Computed values

formula & symmetry & functional & bulk modulus [GPa] \\
\hline
Y5Sc3As2P6 & R-3m & DFT-PBEsol & 93 \\